Task: estimate the ωB97M-V/SMD//B3LYP-D4 with 12 explicit outer waters result for Zr(C2H4NO2)(OH)4⁻ (aq) (octahedral, singlet, ligand bound by 1 amine N and 1 carboxyl O; ligand, in any protonation state: glycinate).
Answer: total IAO charge on the outer water molecules -0.42 e

Q: What does ωB97M-V/SMD//B3LYP-D4 with 12 explicit outer waters give for [Ga(HO2)2(H2O)4]⁺ dissolved in water (octahedral, singlet, ligand bound by 2 O, protonated at O ×2; ligand, in any protonation state: peroxide)?
A: The total IAO charge on the outer water molecules is 0.44 e.